Computed values

At the r²SCAN+D3(BJ) level, BTeF (P3m1) (remark: doubtful) shows a hole mass (harmonic mean over directions) of 0.262 m_e.
At the PBEsol level, SnGe3RuP4 (P1) shows a hole mass (harmonic mean over directions) of 1.167 m_e, a shear modulus (Hill average) of 68.01 GPa, a Young's modulus (Hill average) of 168.0 GPa, a highest zone-centre vibration of the computed cell of 395.0 cm⁻¹, an energy of mixing from Ge4RuP4 and Sn4RuP4 in the P1 structure of 29.44 meV/atom and a Poisson's ratio (Hill average) of 0.235.
According to PBEsol, ScAl3Ga2N6 (P3m1) has a hole mass (harmonic mean over directions) of 0.726 m_e, a shear modulus (Hill average) of 86.89 GPa, a Young's modulus (Hill average) of 225.2 GPa, an elastic constant C11 of 327.0 GPa and an elastic constant C12 of 122.8 GPa.
At the PBEsol+D3 level, BaAlGaSiSe6 (P1) (remark: doubtful) shows a hole mass (harmonic mean over directions) of 0.967 m_e.
At the r2SCAN level, FrKI2 (R-3m) shows a hole mass (harmonic mean over directions) of 1.238 m_e.
According to r2SCAN, CsKAu2F8 (Imm2) has a hole mass (harmonic mean over directions) of 2.460 m_e.
According to TM, B2PN (P-4m2) has a hole mass (harmonic mean over directions) of 0.264 m_e.
At the LDA level, Sc2CF2 (P-3m1) (remark: doubtful) shows a hole mass (harmonic mean over directions) of 1.045 m_e.
At the r2SCAN level, KRb3Zn2Se4 (Cm) (remark: doubtful) shows a hole mass (harmonic mean over directions) of 1.698 m_e.
At the AM05 level, YAgOS (R-3m) shows a hole mass (harmonic mean over directions) of 1.352 m_e.
According to r²SCAN+D3(BJ), TaBiO5 (P4/n) has a hole mass (harmonic mean over directions) of 1.959 m_e.
According to PBEsol, Au2Sc2SeS3 (Cm) has a hole mass (harmonic mean over directions) of 0.739 m_e, a shear modulus (Hill average) of 8.92 GPa, a Young's modulus (Hill average) of 23.91 GPa, a Poisson's ratio (Hill average) of 0.340 and a longitudinal speed of sound in a polycrystal of 2.522 km/s.
According to PBEsol, K5H4F (R-3m) has a hole mass (harmonic mean over directions) of 2.056 m_e, a shear modulus (Hill average) of 12.31 GPa, a Young's modulus (Hill average) of 29.89 GPa, an elastic constant C11 of 33.39 GPa and an elastic constant C12 of 8.76 GPa.
According to LDA, Mg5Se4Te (R3m) has a hole mass (harmonic mean over directions) of 0.454 m_e.
At the BLYP level, Cu2SiSe3 (Cmc21) shows a hole mass (harmonic mean over directions) of 0.655 m_e.
According to r²SCAN+D3(BJ)-ATM, SrLu2S2H4 (I4/mmm) has a hole mass (harmonic mean over directions) of 0.519 m_e.
According to HSE06, In2Ga2Sb3As (C2) has a hole mass (harmonic mean over directions) of 0.063 m_e and an energy of mixing from InGaAs2 and InGaSb2 in the I-42d structure of 12.85 meV/atom.
According to r2SCAN, InGa3AlSb5 (Imm2) has a hole mass (harmonic mean over directions) of 0.077 m_e.
According to LDA, Rb2CsIrO6 (Fm-3m) (remark: doubtful) has a hole mass (harmonic mean over directions) of 7.255 m_e.
At the r²SCAN+D4 level, MgCd3Hg2Te6 (P3m1) shows a hole mass (harmonic mean over directions) of 0.151 m_e.
At the PBEsol+D3 level, CaBeSi2As4 (I-4) shows a hole mass (harmonic mean over directions) of 0.773 m_e.
At the revTPSS level, CaPdH6 (R-3m) shows a hole mass (harmonic mean over directions) of 0.356 m_e.
According to r²SCAN+rVV10, CdGaAsSe (R3m) has a hole mass (harmonic mean over directions) of 0.115 m_e.
At the r²SCAN+rVV10 level, MgCd3Zn2Se6 (P1) shows a hole mass (harmonic mean over directions) of 0.298 m_e and an energy of mixing from Mg2ZnSe3 and Cd2ZnSe3 in the Cc structure of 0.847 meV/atom.